Simulation summary

1. monoclinic In₄BAs₃Sb₂ (space group Cm, no. 8): r2SCAN+rVV10 formation energy -0.1 eV per atom
2. orthorhombic niobium molybdenum carbide (NbMo₂C) (space group Cmcm, no. 63): HSE06 formation energy -0.1 eV per atom
3. tetragonal ordered Mg₀.₄Cd₀.₄Zn₀.₂Se (space group I4̄m2, no. 119): PET-MAD-S 1.6 (machine-learned potential) formation energy -1.1 eV per atom
4. tetragonal AgAl₃As₂Se₂ (space group P4̄m2, no. 115): PBEsol formation energy -0.5 eV per atom
5. tetragonal barium lanthanum carbide (Ba₃LaC₄) (space group I4/mmm, no. 139): r2SCAN (remark: doubtful: a missing or small moment may come from starting with too little spin, or none) formation energy 1.0 eV per atom
6. tetragonal Ca₂HgNSb (space group P4/mmm, no. 123): vdW-DF3-opt2 formation energy -0.7 eV per atom
7. tetragonal Hf₃ZrCN₃ (space group I4mm, no. 107): HSE06 (remark: doubtful: it includes the strain energy of another functional's geometry) formation energy -1.7 eV per atom
8. RhIn2 (space group Fm-3m): BEEF-vdW formation energy -0.3 eV per atom